Simulation summary

ScAlO3 (C2/m)
functional: PBEsol
mean distance from the Sc site to its 6 nearest neighbours: 2.112 Å